Compound; Symmetry; Functional; Density of states within about 0.2 eV of the Fermi level [states/eV per atom]; Mean Fermi velocity [10⁵ m/s]
Hf2CTe; R-3m; PBEsol+SOC; 0.346; 3.566